HSE06 predicts that Sn3W4S11 (P3, #143) has a calculated E_g (direct) of 2.01 eV.
HSE06 gives wurtz-kesterite Ag2CdSnS4 a calculated E_g (direct) of 1.58 eV.